Calculated properties

Al2 Ba1 Ga3 Zn2 (Cm); r²SCAN; atomic volume: 20.0 Å^3/atom
Hf1 S6 Ti2 (C2/m); LDA; atomic volume: 18.4 Å^3/atom